crystal; symmetry; case; method; remark; result
amorphous indium gallium zinc oxide with an atomic ratio of In:Ga:Zn = 1:2:1; -; "Ga atom (bonded to 5 O; 3.65 Å from the defect) at an O vacancy holding one H (charge -1; as H on metal; the missing O was bonded to 1 In and 2 Ga; nearest metals Ga at 1.9 Å, In at 2.0 Å, Ga at 2.5 Å, Zn at 2.7 Å and In at 3.1 Å)"; HSE06 on r²SCAN geometries; "such values missed their lab check; a learned potential made the glass; metals trap two of the electrons, and in HSE06 such forms are almost never as stable as charge +1; includes a lasting rearrangement of the glass"; C_Q(⁷¹Ga) -9.4 MHz
the reaction HfH(cyclo[CCHCHCHCH])CpCl* → HfH(cyclo[CCHCHCHCH])Cl* + (Cp)* on Hf/N-terminated HfN(100); -; -; RPBE//rev-vdW-DF2; "the barrier may be far too high, as the path may not begin at the reactant's lowest pose; the saddle is mainly another motion than the bond's breaking"; activation energy (E_a) relative to the adsorbed reactant state 0.77 eV
P-doped amorphous SiO2 (PSG) with eight Si atoms for every P atom (simulation cell Si32P4O74); -; reaction P-O + HBr → P-Br + H-O of one molecule with one P-O bond, one representative 1.56 Å P–O bond in a 127° P–O–Si linkage, with 4 O ligands on the attacked P and 1 P and 1 Si on the leaving O; r²SCAN on r²SCAN+rVV10 geometries; "barely checked against measurements; the glass is a bond-switching model; other bonds change too; probably about 0.2 eV too low, to judge by coupled cluster on molecules; the highest of 2 saddles; a higher saddle may lie on the way"; "ΔE‡ (relative to the separated gas molecule and glass) 2.66 eV; barrier height from the molecule's lowest-energy configuration adjacent to the bond 2.57 eV"
3C-GaP; -; Vac_P-Si_Ga associate, charge -1, spin 1/2, about C1 symmetry, nucleus: P with 4 Ga at 2.35 to 2.40 Å, 2.4 Å from the atom with the most spin, mean of 2 alike; DFT-HSE06; "a lower, rearranged state exists; the isotropic part lacks core polarization"; "isotropic hfcc a(³¹P) 100 MHz; ³¹P anisotropic hyperfine coupling constant b (A∥ = a + 2b) 12.0 MHz"
(10-14) MgCl2; -; reaction Mg(dmae)2* → Mg vacancy + Mg(dmae)2(g) (dmae = 2-dimethylaminoethoxide) at a top Mg atom (originally bonded to 5 Cl), surface unit cell of 1.56 nm²; ωB97M-V//r²SCAN+rVV10; not checked against measurements; E_des of the etch product 4.94 eV
a-HfO2/a-SiO2 between TiN(001) electrodes with 1.7 extra O atoms per nm²; -; "Ti atom (bonded to 1 H at 1.76 Å and 6 N at 2.12 to 2.20 Å; bonded to the added H; 4.2 Å into the electrode from the electrode's outer plane against the amorphous HfO2) at interstitial H (3.2 Å into the electrode from the electrode's outer plane against the amorphous HfO2) in a stack"; LAK ΔSCF on r²SCAN geometries; "atoms' shifts narrowly missed their lab check; one small model of the interface; the stack has a lower, rebuilt form"; "Fermi-level-referenced Ti 2p3/2 binding energy (calibrated with one measured line) 454.86 eV; Ti 2p core-level shift (CLS) referenced to the mean binding energy within the electrode in the absence of the defect -0.14 eV"
crystalline InGaZnO4 (R3m) at a substitutional B doping level of 3.1×10²¹/cm³ (Zn-site fraction 25%); -; gallium and zinc occupying different crystal layers, neutral dopant superlattice, r2SCAN cell parameters of the undoped host, site symmetry m (C_s), SOC excluded; DFT-r2SCAN; "not checked against measurements; the host is distorted throughout the cell; another form is close in energy, and other methods may prefer it"; penetration of the Fermi level into the conduction band of the impurity-free host with as many electrons in a uniform positive background 1.997 eV
a Si vacancy near the interface of SiO2 on Si0.75Ge0.25(001) strained to Si; -; 7.8 Å into the Si0.75Ge0.25 from interface 1, at a site bonded to 1 Ge + 3 Si; DFT-HSE06; "one site in one model; this method missed its lab check; includes rebonding"; "vertical charge transition level above the Si0.75Ge0.25 VBM (charge -1 → -2) 1.03 eV; relaxation energy after the vertical transition from charge -1 to -2 0.31 eV; vertical charge transition level above the Si0.75Ge0.25 VBM (charge -2 → -1) 0.59 eV; relaxation energy after the vertical transition from charge -2 to -1 0.12 eV; configuration-coordinate difference ΔQ between the -1 and -2 charge states 4.3 amu^½ Å"
intermediate in the aqueous cleavage of the Si-O bond of Si(CH3)2-O in the ring Si(CH3)2O(SiH2O) (a cluster model of a low-k organosilicate) by F⁻; -; "3 further explicit waters, etchant at 1 mol/L, associative path; at this point: adduct"; ωB97M-V/SMD//B3LYP-D4; -; "WBI of the Si–O bond to the leaving group 0.41; IAO charge on the central Si atom 1.68 e; charge of the departing O atom in the intrinsic atomic orbital basis -1.10 e; Wiberg bond index of the newly formed Si–F bond 0.42"
amorphous MgAl2O4 network; -; reaction Al-O + HF → Al-F + H-O of one molecule with one Al-O bond, single representative site, bond length 1.77 Å, nearest neighbors 4 O for the attacked Al and 1 Al and 3 Mg for the leaving O, whose other bonds lie at 104°, 115° and 128° to the breaking bond; PBE0-D3(BJ) on r²SCAN+rVV10 geometries; "a learned potential made the glass; the molecule falls apart with no barrier; the attacked bond doesn't fully break"; calculated band gap E_g of the simulation cell (Γ point, product) 6.09 eV
wurtzite GaN; P63mc, no. 186; H_i-Fe_Ga associate, total magnetic moment 5 μB for q = +1 and 4 μB for q = 0, metastable configuration at q = 0; r²SCAN + one-dimensional multiphonon theory with HSE06 coupling; "the carrier changes its orbital on the way; other routes probably dominate; depends on where the coupling is taken; such values missed their lab check badly, and real capture can be far faster"; hole capture cross section by direct multiphonon emission at 300 K for the defect in charge state 0 9.6e-19 cm²
reactant-side complex (gas-phase protolysis, Ta(CH3O)4(OH) + H2O → Ta(CH3O)3(OH)2 + CH3OH); -; spin-zero state; r²SCAN-D4//ωB97X-D3(BJ); not checked against measurements; enthalpy relative to the separated reactants at 298 K -46.0 kJ mol⁻¹